Ta4Nb3 (P6/mmm) (on the lattice of Ta4V3) was studied in HSE06, where its density of states within about 0.2 eV of the Fermi energy equals 0.573 states/eV per atom, its isotropic shear modulus μ (Hill approximation) equals 88.55 GPa, its Young's modulus (Voigt–Reuss–Hill average) equals 242.5 GPa, its elastic constant C11 equals 440.2 GPa, its elastic constant C12 equals 242.8 GPa and its elastic constant C13 equals 225.1 GPa. Within HSE06+D3(BJ), SnSe2 (R-3m) is found to have a calculated minimum vertical band gap of 1.266 eV. In experiments on SnSe2 (CdI2 type (C6), P-3m1), the smallest direct gap is 1.62 eV (direct transition, optical absorption).